AlCdAsSe (No. 160), Li_{Cd} | the study of a defect (r2SCAN+rVV10, against HSE06's band edges, with one trapped carrier's self-interaction removed) | defect's formation energy in mid-gap, under the growth that favours it 0.52 eV
B-type scandium(III) oxide, Cu_{Sc} | the study of a defect (r2SCAN, against HSE06's band edges) | defect's formation energy in mid-gap, under the growth that favours it 0.34 eV